| crystal | space group | case | theory | calculated band gap E_g [eV] | expt. |
|---|---|---|---|---|---|
| TeS | P6_3/mmc | - | SCAN+rVV10 | 0.00 | - |
| arsenopyrite FeAsS | - | P = 3 GPa | TASK | 0.86 | FeAsS (P21/c) at ambient pressure: band gap 0.78 eV |